- gaseous IrF5⁺, quartet, cation of: iridium pentafluoride: ωB97X-D3(BJ) shortest Ir-F distance (center to ligand) 1.779 Å, longest Ir-F distance (center to ligand) 1.809 Å, smallest F-Ir-F angle 89 degrees, largest F-Ir-F angle 165 degrees
- methylated amorphous SiO2 (a model of SiOCH), with 2.8 Si-CH3 and 1.4 OH per nm², carrying the product of O-H* + Ru(PhEt)(Et-chd) → O-Ru(PhEt)(Et-chd·H)*, reaction Ru(PhEt)(Et-chd·H)* + H2 → RuH(PhEt)(Et-chd·H)* + H* (with that H on an atom that held the fragment), A = 1.45 nm² per cell: r2SCAN+rVV10 (remark: not checked against measurements; a product has no bond to the surface, and might desorb; one patch of a glass that a learned potential made; other bonds change too; the slab may have a lower form) reaction energy (from the separated reactants to the adsorbed products) -0.65 eV
- AlMe2Cl adsorbed on bare AlN(10-10), coverage 1.08 per nm², reacted: split into AlCH3Cl (on Al and N) and CH3 (on Al), 1 Al-C bond opened: ωB97M-V//r2SCAN+rVV10 (remark: not checked against measurements; counts from the monomer, though the vapour can be largely dimers; other products may be lower) reactive adsorption energy from the gas (negative if exothermic) -3.88 eV
- diamond-cubic Ge (#227), vacancy–O complex (Vac_Ge–O_i), at the measured lattice, charge -1, spin 1/2, about Cs symmetry, nucleus: Ge with 4 Ge at 2.46 to 2.55 Å, 5.55 Å from the atom with the most spin: DD-PBE0 on HSE06 geometries (remark: probably depends on the cell's size; sensitive to the k-mesh) net spin on the atom (in its Voronoi cell) 0.053 electrons
- Al(CH3)3F adspecies on the Al termination of Al3Ti(110): rev-vdW-DF2 net Bader charge on the adsorbate -0.94 e, work function change on adsorption (one adsorbate per 1.4 nm²) 0.51 eV, highest harmonic wavenumber of the adsorbate 3013 cm-1
- the reaction 3 MoO2Cl2(g) → Mo(s) + 2 MoOCl3(g) + 2 O2(g): optB88-vdW//rev-vdW-DF2 (remark: this method missed its lab check, putting depositions too far uphill) electronic reaction energy 10.55 eV, reaction free energy with each gas at 1 bar (200 °C) 9.60 eV, reaction free energy with each gas at 1 bar (300 °C) 9.41 eV, reaction free energy with each gas at 1 bar (400 °C) 9.22 eV
- diamond cubic Si (#227), Cr at a substitutional site (CrSi), charge-neutral, N↑ − N↓ = 2: PBEsol (partly with r2SCAN force constants) + T-matrix and Boltzmann transport (remark: the same calculation in r2SCAN missed its lab check; leaves out scattering by the defect's spin or reorientation; from a small supercell, whose images affect the defect strongly) threshold defect concentration (lowering the lattice thermal conductivity at 300 K by 10%) 5.3e+18 cm⁻³, threshold defect concentration (lowering the lattice thermal conductivity at 300 K by 50%) 1.2e+20 cm⁻³
- gas-phase dissociation Rh(C5Me5)(CO)2 → Rh(CO)2 + C5Me5: r2SCAN-D4//ωB97X-D3(BJ) (remark: not checked against measurements) bond dissociation energy at 0 K 3.63 eV
- Σ11 (554)/(-1-18)[1-10] asymmetric tilt grain boundary in bcc W: DFT (r2SCAN) (remark: this method missed its lab check) grain boundary energy 2.837 J/m², excess volume per area 0.34 Å
- perovskite BaTiO3, (111) film at -2% biaxial strain, space group R3m, pseudocubic axes a ≤ b ≤ c, single domain at 0 K and fixed strain: DFT (LDA) (remark: the same calculation in r2SCAN+rVV10 missed its lab check; functionals disagree over twofold along one direction; the cell is polar, so this may be a frozen ferroelectric's response) lowest principal static permittivity 133, middle principal static permittivity 161, highest principal static permittivity 173
- Ru2B3 (#194): RPBE (remark: not checked against measurements) product ρλ of resistivity and mean free path (constant mean free path, along a) 13.4 ×10⁻¹⁶ Ω m², product ρλ of resistivity and mean free path (constant mean free path, along c) 19.8 ×10⁻¹⁶ Ω m², product ρλ of resistivity and mean free path (constant mean free path, averaged over directions) 15.0 ×10⁻¹⁶ Ω m²
- amorphous In-Ga-Zn oxide (In:Ga:Zn = 2:1:1), O atom (bonded to 2 In, 1 Ga and 1 Zn; to 2 In and 1 Ga without the defect; 3.02 Å from the defect) at interstitial H (charge +1; as a hydroxyl; nearest metals Zn at 2.3 Å, Zn at 2.3 Å, In at 2.6 Å, Ga at 2.8 Å and In at 3.0 Å): HSE06 on r2SCAN geometries (remark: such values missed their lab check; a learned potential made the glass) quadrupole coupling C_Q of ¹⁷O 3.42 MHz